[DFT (r2SCAN)] W₂Ta₂Sc₃KO₁₆ (P2/c): density = 6.46 g/cm³, energy above competing phases = 13 meV/atom, cohesive energy = 6.85 eV/atom
[r²SCAN+D4] Ta₅SeS (P4/nmm): density = 13.41 g/cm³, energy above competing phases = 26 meV/atom, states at Fermi level = 0.54 per eV per atom